Computed values

Crystal & Space group & Method & Result & lab value \\
\hline
AgF & No. 15 & DFT (r2SCAN) & volumetric mass density 7.38 g/cm³; decomposition energy ΔEd (compound minus competing phases) 11 meV per atom; atomization energy per atom 3.02 eV/atom & AgF (Fm-3m): cohesive energy 571 kJ/mol (heats of formation); AgF (rock salt (B1), Fm-3m): density 7.076 g/cm³ \\
SrOs2O6 & No. 38 & DFT (r2SCAN) & volumetric mass density 7.85 g/cm³; atomization energy per atom 5.53 eV/atom & - \\
HgS & No. 154 & DFT-PBE & volumetric mass density 6.88 g/cm³; decomposition energy ΔEd (compound minus competing phases) -161 meV per atom; atomization energy per atom 1.77 eV/atom & density 8.17 g/cm³ (red, hexagonal, 298 K); HgS (phase not stated): cohesive energy 391 kJ/mol, or 2.03 eV per atom (heats of formation) \\
Ba2Pd4Ag3In3 & No. 65 & DFT (r2SCAN) & volumetric mass density 8.39 g/cm³; atomization energy per atom 3.49 eV/atom; electronic density of states at the Fermi level N(EF) 0.574 per eV per atom & - \\
Hg5O3Br & P-1 & r²SCAN+rVV10 & volumetric mass density 10.46 g/cm³; decomposition energy ΔEd (compound minus competing phases) 42 meV per atom; atomization energy per atom 1.90 eV/atom & - \\
CsRbO & No. 166 & r²SCAN+rVV10 & volumetric mass density 4.47 g/cm³; decomposition energy ΔEd (compound minus competing phases) 16 meV per atom; atomization energy per atom 2.62 eV/atom & - \\
SrCa2Zn3Pb3 & P3m1 & DFT (r2SCAN) & volumetric mass density 6.82 g/cm³; decomposition energy ΔEd (compound minus competing phases) 40 meV per atom; atomization energy per atom 2.55 eV/atom; electronic density of states at the Fermi level N(EF) 0.31 per eV per atom & - \\
Cs3CuO3 & No. 44 & DFT (r2SCAN) & volumetric mass density 4.54 g/cm³; decomposition energy ΔEd (compound minus competing phases) 32 meV per atom; atomization energy per atom 3.19 eV/atom & - \\
AuMo3SeI5 & No. 2 & DFT (r2SCAN) & volumetric mass density 5.82 g/cm³; decomposition energy ΔEd (compound minus competing phases) 32 meV per atom; atomization energy per atom 3.35 eV/atom & - \\
Ta4Co2Cu3Al3 & No. 38 & DFT-PBE & volumetric mass density 10.92 g/cm³; decomposition energy ΔEd (compound minus competing phases) 57 meV per atom; atomization energy per atom 5.54 eV/atom; electronic density of states at the Fermi level N(EF) 1.13 per eV per atom & - \\
PbHgMoO5 & No. 2 & DFT (r2SCAN) & volumetric mass density 7.84 g/cm³; atomization energy per atom 4.41 eV/atom & - \\
Cr2S3 & No. 167 & DFT (r2SCAN) & volumetric mass density 3.89 g/cm³; atomization energy per atom 4.20 eV/atom & Cr2S3 (phase not stated): cohesive energy 4.05 eV per atom (heats of formation); Cr2S3 (rhombohedral, R-3): density 3.77 g/cm³ \\
LiFeRhO4 & No. 74 & r²SCAN+U & volumetric mass density 5.31 g/cm³; electronic density of states at the Fermi level N(EF) 0.394 per eV per atom & - \\
VSe2 & No. 164 & DFT-PBE & volumetric mass density 5.09 g/cm³; atomization energy per atom 4.24 eV/atom; electronic density of states at the Fermi level N(EF) 0.48 per eV per atom & - \\
Li2CO3 & Cm & DFT (r2SCAN) & volumetric mass density 2.19 g/cm³; decomposition energy ΔEd (compound minus competing phases) 23 meV per atom; atomization energy per atom 5.22 eV/atom & Li2CO3 (monoclinic, C2/c): density 2.11 g/cm³ (298 K) \\
NaPF6 & P-31c & DFT (r2SCAN) & volumetric mass density 2.80 g/cm³; decomposition energy ΔEd (compound minus competing phases) -124 meV per atom; atomization energy per atom 4.17 eV/atom & NaPF6 (Fm-3m): density 2.369 g/cm³ (298 K) \\